* In4BAs5 (space group R3m): r²SCAN mass density 5.465 g/cm³, average nearest-neighbour interatomic distance 2.476 Å, cell parameter a 4.161 Å, c-axis lattice parameter 51.34 Å, mean In-site bond distance (CN = 4) 2.604 Å
* TiTaWCu (space group F-43m): GGA-PBEsol enthalpy of formation 0.0 eV atom⁻¹
* LaInO3 (space group P63/mmc), -3% uniaxial strain along [11-20], other dimensions held: r²SCAN E(ε) − E(0) 9.706 meV/atom, σ (uniaxial, tension positive) -6.747 GPa
* TiTaWMo (space group Pm): HSE density of states N(E) averaged over approximately EF ± 0.2 eV 0.751 states/eV per atom, mean Fermi speed 4.668 10⁵ m/s